Computed values

r²SCAN gives a tetragonal Ru<sub>2</sub>Ti<sub>3</sub>(101) slab (space group P4/mmm) (6.0 Å thick layer) a calculated band gap of 0.00 eV.